Calculated properties

Compound	Symmetry	expt.	Functional	Result
La4 N5 Y1	I4/m	-	r²SCAN	theoretical density 6.65 g/cm³; energy above the convex hull of competing phases 41 meV atom⁻¹; cohesive energy 5.95 eV per atom
Bi1 Na1 Te2	R-3m	-	r²SCAN	theoretical density 6.13 g/cm³; energy above the convex hull of competing phases -57 meV atom⁻¹; cohesive energy 2.62 eV per atom
Ge2 Ni1 Zr3	Pnma	-	r²SCAN	theoretical density 7.22 g/cm³; energy above the convex hull of competing phases 31 meV atom⁻¹; cohesive energy 5.72 eV per atom; DOS at the Fermi level 0.56 per eV per atom
Ga7 Gd24 O48 Sc1	Cm	-	r²SCAN	theoretical density 7.57 g/cm³; energy above the convex hull of competing phases 10 meV atom⁻¹; cohesive energy 6.60 eV per atom
Ba7Sr8LuO2(O2)15	P1	-	r2SCAN0	theoretical density 5.32 g/cm³; energy above the convex hull of competing phases 66 meV atom⁻¹
pyrochlore thulium stannate	-	-	r²SCAN	theoretical density 8.36 g/cm³; energy above the convex hull of competing phases -32 meV atom⁻¹
Mn1 O6 Sr2 Ti1	Fm-3m	-	r2SCAN+U	theoretical density 5.44 g/cm³
Fe1 Pd2 Pt2	I4/mmm	-	r²SCAN	theoretical density 14.98 g/cm³; energy above the convex hull of competing phases 8 meV atom⁻¹; cohesive energy 5.05 eV per atom; DOS at the Fermi level 0.81 per eV per atom
Ca3 Mn1 O6 Zn1	R-3c	-	r²SCAN	theoretical density 4.41 g/cm³; energy above the convex hull of competing phases -1 meV atom⁻¹; cohesive energy 5.22 eV per atom
CaIrO4	P21	-	r²SCAN	theoretical density 6.71 g/cm³; energy above the convex hull of competing phases 55 meV atom⁻¹; cohesive energy 5.02 eV per atom; DOS at the Fermi level 0.14 per eV per atom
spinel ZnGa2O4	Fd-3m	density = 6.15 g/cm³	GGA-PBEsol	theoretical density 6.16 g/cm³; energy above the convex hull of competing phases -60 meV atom⁻¹
Bi8 Gd4 Ni3	P-42m	-	r²SCAN	theoretical density 10.63 g/cm³; energy above the convex hull of competing phases 29 meV atom⁻¹; cohesive energy 3.77 eV per atom; DOS at the Fermi level 0.51 per eV per atom